Simulation summary

We ran GGA-PBE on GeHf2O6 [C222] and found that its theoretical density is 4.327 g cm⁻³, its average nearest-neighbor distance ⟨dNN⟩ is 1.844 angstrom, its a is 6.065 angstrom, its lattice parameter b is 10.15 angstrom, its c is 6.551 angstrom and its Hf-site bond length averaged over the 4 nearest neighbours is 1.953 angstrom.
When GeSi3O8 [C2] is calculated with rev-vdW-DF2, the me* is 0.57 m0.
In the lab, ZrO2 (tetragonal, P42/nmc) shows a smallest direct gap of 5.87 eV (film, nanostructure, 5 nm layers in Al2O3 nanolaminate, Al2O3 absorption subtracted, optical transmission and reflection). When t-ZrO2 is calculated with PBE0@PBE, the computed direct band gap is 6.884 eV.
We ran r²SCAN on WP [P-6m2] (lattice fixed to that of NbP) and found that its density of electronic states g(E) within roughly 0.2 eV on either side of the Fermi level is 0.418 states/eV per atom and its average electron speed at the Fermi level is 6.280 10⁵ m/s.